An O atom (bonded to 1 In, 1 Ga and 1 Zn; 3.74 Å from the defect) at an O vacancy holding one H (charge +1; as H on metal; the missing O was bonded to 2 Ga and 2 Zn; nearest metals Zn at 1.6 Å, Zn at 2.2 Å, Ga at 2.3 Å, Ga at 2.6 Å and Ga at 3.5 Å) in amorphous phase of InGaZnO4 (3 K/ps quench) was studied in LAK on r²SCAN geometries (remark: such values missed their lab check; a learned potential made the glass), where its ¹⁷O C_Q equals 4.58 MHz.